Simulation summary

Task: estimate the derived from HSE06, and from the study of self-trapping (r2SCAN, with the carrier's self-interaction removed), with any spin-orbit correction result for Ca3In2O6 (calcium indium oxide) (Pmc2_1, orthorhombic).
Answer: calculated bandgap with any SOC correction, minus the depth of the hole polaron level 2.05 eV

Q: What does DFT (r2SCAN) give for a V_Mo[0] center in Mo2AlGe3 (molybdenum aluminum germanide) (P1, triclinic)?
A: The vacancy-induced Δμ_tot is 0.00 μB.

Q: What does r2SCAN+rVV10 give for intermetallic TaMo (Cmmm, orthorhombic)?
A: The mean atomic volume is 16.6 Å³ per atom.

Task: estimate the the study of doping limits (r2SCAN, against HSE06's band edges) result for Ag2GaBO4 (I-4, tetragonal).
Answer: n-type doping limit (E_CBM − E_F) 0.56 eV and p-type doping limit above the VBM 0.04 eV